We ran binary-encounter-Bethe (BEB) theory on Hartree-Fock orbitals with an ωB97M-V threshold on gaseous AlFBr (name: bromofluoroaluminium) (remark: not checked against measurements) and found that its total electron-impact ionization cross section Q_ion(70 eV) is 7.52 Å², its total electron-impact ionization cross section Q_ion(100 eV) is 7.17 Å², its total electron-impact ionization cross section Q_ion(200 eV) is 5.57 Å², its total electron-impact ionization cross section Q_ion(500 eV) is 3.25 Å² and its total electron-impact ionization cross section Q_ion(1000 eV) is 1.96 Å².

We ran binary-encounter-Bethe (BEB) theory on Hartree-Fock orbitals with an ωB97M-V threshold on gaseous AlOI (name: iodooxoaluminium) (remark: not checked against measurements) and found that its total electron-impact ionization cross section Q_ion(70 eV) is 9.35 Å², its total electron-impact ionization cross section Q_ion(100 eV) is 8.83 Å², its total electron-impact ionization cross section Q_ion(200 eV) is 6.75 Å², its total electron-impact ionization cross section Q_ion(500 eV) is 3.85 Å² and its total electron-impact ionization cross section Q_ion(1000 eV) is 2.30 Å².

When gaseous SnMe2(CF3) (name: dimethyl(trifluoromethyl)tin) is calculated with binary-encounter-Bethe (BEB) theory on Hartree-Fock orbitals with an ωB97M-V threshold (remark: not checked against measurements), the total electron-impact ionization cross section Q_ion(70 eV) is 13.2 Å², the total electron-impact ionization cross section Q_ion(100 eV) is 13.2 Å², the total electron-impact ionization cross section Q_ion(200 eV) is 11.0 Å², the total electron-impact ionization cross section Q_ion(500 eV) is 6.74 Å² and the total electron-impact ionization cross section Q_ion(1000 eV) is 4.17 Å².

When gaseous TaF3 (name: tantalum trifluoride) is calculated with binary-encounter-Bethe (BEB) theory on Hartree-Fock orbitals with an ωB97M-V threshold (remark: not checked against measurements; Hartree-Fock's electronic state may differ from DFT's), the total electron-impact ionization cross section Q_ion(70 eV) is 6.61 Å², the total electron-impact ionization cross section Q_ion(100 eV) is 6.88 Å², the total electron-impact ionization cross section Q_ion(200 eV) is 6.12 Å², the total electron-impact ionization cross section Q_ion(500 eV) is 3.98 Å² and the total electron-impact ionization cross section Q_ion(1000 eV) is 2.52 Å².